r2SCAN meta-GGA gives LiAlSiS4 in I-4, tetragonal a modulus of elasticity in shear of 22 GPa and a Young's modulus of 56 GPa.
r²SCAN+rVV10 gives Tl3PbZrTe4I in P4_1, tetragonal a modulus of elasticity in shear of 13 GPa and a Young's modulus of 33 GPa.
r²SCAN+rVV10 predicts that CaBeSi in P63/mmc has a modulus of elasticity in shear of 58 GPa and a Young's modulus of 136 GPa.
r²SCAN+rVV10 predicts that Cs6InO3 in C2/m has a modulus of elasticity in shear of 2 GPa and a Young's modulus of 5 GPa.
r2SCAN meta-GGA predicts that LaInSb2 in Pnma, orthorhombic has a modulus of elasticity in shear of 32 GPa and a Young's modulus of 80 GPa.
r2SCAN meta-GGA predicts that ZnBiSb in P4_12_12, tetragonal has a modulus of elasticity in shear of 19 GPa and a Young's modulus of 50 GPa.
r²SCAN+rVV10 predicts that PdP2 in C2/c, monoclinic has a modulus of elasticity in shear of 66 GPa and a Young's modulus of 169 GPa.
r2SCAN meta-GGA gives BaSm2PtO5 in P4/mbm, tetragonal a modulus of elasticity in shear of 62 GPa and a Young's modulus of 163 GPa.
r2SCAN meta-GGA gives Sc2Tc3Si in P63/mmc a modulus of elasticity in shear of 60 GPa and a Young's modulus of 163 GPa.
r²SCAN+rVV10 predicts that cubic perovskite BaBiO3 has a modulus of elasticity in shear of 66 GPa and a Young's modulus of 170 GPa.
r2SCAN meta-GGA gives NaC6 in R3m, rhombohedral a modulus of elasticity in shear of 84 GPa and a Young's modulus of 203 GPa.
r²SCAN+rVV10 gives CuGaGe2P4 in Pc, monoclinic a modulus of elasticity in shear of 60 GPa and a Young's modulus of 149 GPa.
r2SCAN meta-GGA predicts that Fe2TaW3O12 in P-1 has a modulus of elasticity in shear of 86 GPa and a Young's modulus of 226 GPa.
r²SCAN+rVV10 predicts that Ir2Te5 in Pbcn, orthorhombic has a modulus of elasticity in shear of 48 GPa and a Young's modulus of 124 GPa.
r2SCAN meta-GGA predicts that Zn4In5RhV2O18 in C2/m has a modulus of elasticity in shear of 68 GPa and a Young's modulus of 182 GPa.
r2SCAN meta-GGA predicts that Sc2Ti3O9 in Cmc2_1, orthorhombic has a modulus of elasticity in shear of 71 GPa and a Young's modulus of 188 GPa.